DFT results

2H-MoSe2 (P63/mmc) containing 2.0×10²¹ cm⁻³ substitutional N_Se defects (6.25% of Se sites) (bulk layered host at its undoped r2SCAN+rVV10 lattice constants, regularly spaced neutral dopants, without spin-orbit effects) was studied in HSE06 on r²SCAN+rVV10 geometries (remark: not checked against measurements; its carriers are neither clearly free nor bound), where its energy of the conduction valley at 0.25 of the way from K to H relative to the band edge (undoped host) equals 0.172 eV and its depth of the valence valley at K below the valence band edge (undoped host) equals 0.274 eV.